Calculated properties

r2SCAN+rVV10 run on Sn2SiS6 (C2/c) finished: atomic volume = 25.8 A^3/atom
r2SCAN+rVV10 run on MgGaAlSe4 (#82) finished: κ_L along a at 300 K (BTE, r2SCAN) = 6.75 W/(m·K), component of the lattice thermal conductivity tensor along b at 300 K (DFT-r2SCAN, BTE) = 6.75 W/(m·K), κ_ph ∥ c (300 K, BTE, r2SCAN) = 9.36 W/(m·K), phonon mean free path at 50% cumulative lattice thermal conductivity at 300 K (BTE, r2SCAN) = 88.6 nm, average lattice thermal conductivity κ_L at 300 K without isotope scattering (Boltzmann transport equation, r2SCAN) = 7.86 W/(m·K), four-phonon scattering rate of heat-carrying phonons normalized to their total rate at 300 K (Boltzmann equation, r2SCAN functional) = 7.0 %
r2SCAN+rVV10 run on LiSnAs (#186) finished: atomic volume = 25.7 A^3/atom
DFT-r2SCAN run on titanium tritelluride (TiTe3) (#11) finished: √⟨v_F²⟩ = 6.79 10⁵ m/s, a-axis plasma frequency = 6.07 eV, plasma energy along the b direction = 2.80 eV, Drude plasma frequency for E ∥ c = 1.28 eV, average in-plane plasma frequency (r2SCAN) = 4.72 eV
DFT-r2SCAN run on Ca5ZnO6 (#12) finished: compression modulus = 124 GPa
DFT-HSE06 run on pyrochlore Nd2Pt2O7 finished: enthalpy of formation = -1.97 eV per atom
DFT-r2SCAN run on Nb2VB6 (P6/mmm) finished: atomic volume = 8.7 A^3/atom
r2SCAN, from the optical spectrum run on HoMn2 (P63/mmc) finished: free-carrier plasma energy = 1.09 eV